DFT results

Lu3Ni4Ir2B3 (C222) by DFT-r2SCAN => current spin polarisation (positive for majority spin) 0.0 %, min. plasma freq. over all directions 1.83 eV, ω_p (maximum over directions) 2.11 eV, resistivity–MFP product 34.8 10⁻¹⁶ Ω m², best-axis ρλ product 30.9 10⁻¹⁶ Ω m², ρ × λ (worst-case axis) 41.8 10⁻¹⁶ Ω m²
Ba3SnN (P63/mmc) by r2SCAN+rVV10 => current spin polarisation (positive for majority spin) -53 %, root-mean-square band velocity at E_F 3.12 10⁵ m/s, min. plasma freq. over all directions 1.80 eV, resistivity–MFP product 33.8 10⁻¹⁶ Ω m², best-axis ρλ product 29.3 10⁻¹⁶ Ω m², ρ × λ (worst-case axis) 48.9 10⁻¹⁶ Ω m²